PBE+D3(BJ) gives AlAs3Sb2 in I-4m2 a ΔEf of 0.16 eV atom⁻¹.

DFT (PBEsol) predicts that O9Pb3SnTi2 in Cm has a ΔEf of -2.10 eV atom⁻¹.

DFT (PBE) predicts that a sheet of Zr2Se3S (remark: doubtful: it includes the strain energy of another functional's geometry) has a ΔEf of -1.40 eV atom⁻¹.

DFT (PBEsol) predicts that CdFeO2 in P4/mmm has a ΔEf of -0.94 eV atom⁻¹.

SevenNet-l3i5 (machine-learned potential) predicts that AlCo8Mo2Ti in P3m1 has a ΔEf of -0.20 eV atom⁻¹.

DFT (PBE) gives Al3Cu2Ru5 in P2/m (remark: doubtful: it includes the strain energy of another functional's geometry) a ΔEf of -0.18 eV atom⁻¹.

DFT (PBE) gives Zn2HfGeO6 in R3 a ΔEf of -2.02 eV atom⁻¹.

DFT (PBEsol) gives ordered In0.625Al0.375P0.5As0.5 in Cm a ΔEf of -0.29 eV atom⁻¹.

DFT (PBEsol) predicts that Sr2TiPbO6 in P4/mmm has a ΔEf of -2.45 eV atom⁻¹.

DFT-LDA gives ordered ZnZr0.5Ti0.5O3 in R-3 (ordered R-3 structure with 100% unlike-atom pairs) (remark: doubtful: it includes the strain energy of another functional's geometry) a ΔEf of -2.75 eV atom⁻¹.

DFT (PBE) gives O8Si3Zr in C2 a ΔEf of -2.73 eV atom⁻¹.

BLYP predicts that Ag4Cd2PdZn in R-3m has a ΔEf of -0.07 eV atom⁻¹.

DFT (PBEsol) predicts that PdNi3Si4 in Pm has a ΔEf of -0.58 eV atom⁻¹.

PET-MAD-S 1.6+D3(BJ) (machine-learned potential) gives C2SiTi in R3m a ΔEf of -0.22 eV atom⁻¹.

PBE+U predicts that Sr4Co6MoO16 in Fmm2 has a ΔEf of -2.06 eV atom⁻¹.

DFT (PBE) gives BiFe2LaO6 in R32 (remark: doubtful: it includes the strain energy of another functional's geometry) a ΔEf of -1.89 eV atom⁻¹.